Simulation summary

## perovskite-type SrSnO<sub>3</sub>, pseudomorphic (110) layer, in-plane strain ε<sub>xx</sub> = ε<sub>yy</sub> = 0%, P-1, pseudocubic axes b ≥ a, one domain, constant-strain conditions at 0 K
DFT (LDA) results
remark: not checked against measurements; functionals give different space groups
Tr(ε<sub>static</sub>)/3: 16.1
static k value in the film thickness direction: 16.3
static dielectric constant along a: 17.0
total (electronic + ionic) dielectric constant along b: 15.7
total (ionic + electronic) dielectric constant in the c direction: 15.6

## monoclinic (P21/c) ZrO2 with Ge on 25% of the cation sites, stress-free, one quasi-random Zr24Ge8O64 cell
DFT-HSE06 results
remark: the monoclinic phase is strongly distorted
mean static dielectric constant at fixed strain: 20.6
smallest principal static relative permittivity, strain-clamped: 16.1
middle eigenvalue of the static dielectric tensor at fixed strain: 20.6
greatest principal value of the static relative permittivity tensor at zero strain change: 25.2

## ZrO<sub>2</sub> (polar orthorhombic Pca2₁) doped with Nd on 12.5% of the cation sublattice and charge-balanced by vacancies on 3.12% of O sites, stress-free, Zr<sub>28</sub>Nd<sub>4</sub>O<sub>62</sub> SQS supercell, one configuration
DFT-HSE06 results
remark: the polar phase is strongly distorted
mean static dielectric constant at fixed strain: 29.6
static dielectric constant along the long a axis at fixed strain: 22.7
b-axis static k value at fixed strain: 30.4
ε<sub>c</sub> at fixed strain (static, polar axis): 35.8

## Be-substituted m-phase ZrO<sub>2</sub> (P21/c) with a Be cation fraction of 9.38% and a compensating O-vacancy fraction of 4.69%, stress-free, Zr<sub>29</sub>Be<sub>3</sub>O<sub>61</sub> SQS supercell, one configuration
DFT (LDA) results
mean static dielectric constant at fixed strain: 17.8
smallest principal static relative permittivity, strain-clamped: 15.6
middle eigenvalue of the static dielectric tensor at fixed strain: 18.5
greatest principal value of the static relative permittivity tensor at zero strain change: 19.3

## perovskite-type SrTiO<sub>3</sub> in which silicon replaces 1 of the titanium atoms in 4 formula units, monodomain P4/m crystal, stress-free lattice, a ≤ b ≤ c in the pseudocubic frame, fixed-strain values at 0 K
DFT-PBEsol results
remark: the same calculation in r2SCAN+rVV10 missed its lab check; omits the quantum motion that keeps real SrTiO3 non-polar
Tr(ε<sub>static</sub>)/3: 125
static dielectric constant along a: 140
total (electronic + ionic) dielectric constant along b: 140
total (ionic + electronic) dielectric constant in the c direction: 94.7

## rutile TiO<sub>2</sub> supercell (8 formula units) with 1 Hf substituting for Ti, pseudomorphic (101) film on RuO<sub>2</sub>, single-domain P-1 phase, ideal rutile frame, at 0 K and constant strain
DFT-PBEsol results
remark: the same calculation in r2SCAN+rVV10 missed its lab check; a very soft mode makes the permittivity uncertain normal to the film; for one orientation of the dopants; undoped rutile TiO2 comes out much too soft
Tr(ε<sub>static</sub>)/3: 268
static k value in the film thickness direction: 520
static dielectric constant along a: 251
total (electronic + ionic) dielectric constant along b: 149
total (ionic + electronic) dielectric constant in the c direction: 404

## monoclinic ZrO<sub>2</sub>, space group P21/c, epitaxially strained to the (001) plane of the polar phase at +2% biaxial strain, in its own lowest-energy orientation
DFT (LDA) results
remark: not checked against measurements
mean static dielectric constant at fixed strain: 19.3
clamped out-of-plane static permittivity, with the long and twofold axes both in the film plane: 22.0
tr(ε<sub>∞</sub>)/3: 5.27
smallest principal static relative permittivity, strain-clamped: 16.2
middle eigenvalue of the static dielectric tensor at fixed strain: 19.6
greatest principal value of the static relative permittivity tensor at zero strain change: 22.0

## anatase TiO2 with 1 Sn for Ti in 8 formula units, (101) film at +2% biaxial strain, space group Cm, the ideal anatase cell's axes, single domain at 0 K and fixed strain
r2SCAN+rVV10 with PBEsol's Born charges and ε∞ results
remark: this method missed its lab check
Tr(ε<sub>static</sub>)/3: 61.7
static k value in the film thickness direction: 43.4
static dielectric constant along a: 48.6
total (electronic + ionic) dielectric constant along b: 112
total (ionic + electronic) dielectric constant in the c direction: 24.7

## tetragonal (P42/nmc) ZrO2 with La on 12.5% of the cation sites and Nb on 12.5% of the cation sites, stress-free, one quasi-random Zr24La4Nb4O64 cell
DFT-r2SCAN results
remark: the same calculation in r2SCAN+rVV10 missed its lab check; the tetragonal cell is distorted, and is tetragonal only on average
mean static dielectric constant at fixed strain: 38.0
smallest principal static relative permittivity, strain-clamped: 24.2
middle eigenvalue of the static dielectric tensor at fixed strain: 44.0
greatest principal value of the static relative permittivity tensor at zero strain change: 45.9

## monoclinic Hf<sub>0.5</sub>Zr<sub>0.5</sub>O<sub>2</sub>, space group P21/c, with Te substituted on 3.12% of the cation sublattice, stress-free, Zr<sub>16</sub>Hf<sub>15</sub>TeO<sub>64</sub> SQS supercell, one configuration
r2SCAN+rVV10 results
mean static dielectric constant at fixed strain: 19.1
smallest principal static relative permittivity, strain-clamped: 15.8
middle eigenvalue of the static dielectric tensor at fixed strain: 20.2
greatest principal value of the static relative permittivity tensor at zero strain change: 21.3

## Pca2₁ ZrO<sub>2</sub> with 6.25% Si on the cation sites, (001) film, equibiaxial strain -2%, one SQS realization, cell contents Zr<sub>30</sub>Si<sub>2</sub>O<sub>64</sub>
DFT-r2SCAN results
remark: not checked against measurements
mean static dielectric constant at fixed strain: 26.2
out-of-plane static dielectric constant at fixed strain: 32.6
tr(ε<sub>∞</sub>)/3: 4.92
static dielectric constant along the long a axis at fixed strain: 19.3
b-axis static k value at fixed strain: 26.8
ε<sub>c</sub> at fixed strain (static, polar axis): 32.6

## (Mg, Ta) co-doped monoclinic ZrO<sub>2</sub> (P21/c) with 3.12% Mg and 6.25% Ta on the cation sites, stress-free, Zr<sub>29</sub>Ta<sub>2</sub>MgO<sub>64</sub> SQS supercell, one configuration
DFT-HSE06 results
mean static dielectric constant at fixed strain: 19.7
smallest principal static relative permittivity, strain-clamped: 16.4
middle eigenvalue of the static dielectric tensor at fixed strain: 20.4
greatest principal value of the static relative permittivity tensor at zero strain change: 22.1

## perovskite LaAlO3, (001) film at 0% biaxial strain, space group P-1, pseudocubic axes a ≤ b, single domain at 0 K and fixed strain
DFT (LDA) results
remark: not checked against measurements; its symmetry isn't settled
Tr(ε<sub>static</sub>)/3: 25.5
static k value in the film thickness direction: 25.5
static dielectric constant along a: 25.5
total (electronic + ionic) dielectric constant along b: 25.5
total (ionic + electronic) dielectric constant in the c direction: 25.5

## monoclinic Hf<sub>0.5</sub>Zr<sub>0.5</sub>O<sub>2</sub>, space group P21/c, with Sn substituted on 6.25% of the cation sublattice, film constrained in plane to the (111) net of the polar phase, biaxially strained by 0%, own lowest-energy orientation, alloy modeled by one Hf<sub>15</sub>Zr<sub>15</sub>Sn<sub>2</sub>O<sub>64</sub> SQS
r2SCAN+rVV10 results
remark: not checked against measurements; the monoclinic phase is strongly distorted
mean static dielectric constant at fixed strain: 24.9
static permittivity normal to the film at fixed strain, with its long axis at about 55° to the film's normal, its twofold axis at about 55° to the film's normal and the normal within its acute angle: 21.1
tr(ε<sub>∞</sub>)/3: 4.68
smallest principal static relative permittivity, strain-clamped: 15.8
middle eigenvalue of the static dielectric tensor at fixed strain: 23.1
greatest principal value of the static relative permittivity tensor at zero strain change: 35.8

## monoclinic (P21/c) Hf0.5Zr0.5O2 with S on 6.25% of the anion sites, stress-free, Hf<sub>16</sub>Zr<sub>16</sub>O<sub>60</sub>S<sub>4</sub> SQS supercell, one configuration
DFT-HSE06 results
mean static dielectric constant at fixed strain: 20.5
smallest principal static relative permittivity, strain-clamped: 17.6
middle eigenvalue of the static dielectric tensor at fixed strain: 21.0
greatest principal value of the static relative permittivity tensor at zero strain change: 22.8

## FE o-phase HfO<sub>2</sub> (Pca2_1) containing substitutional Y (12.5% of cations, filling adjacent bc cation planes in turn) and compensating O vacancies (3.12% of O sites), relaxed lattice, Hf<sub>28</sub>Y<sub>4</sub>O<sub>62</sub> simulation cell
r2SCAN+rVV10 results
mean static dielectric constant at fixed strain: 22.3
static dielectric constant along the long a axis at fixed strain: 19.0
b-axis static k value at fixed strain: 22.4
ε<sub>c</sub> at fixed strain (static, polar axis): 25.3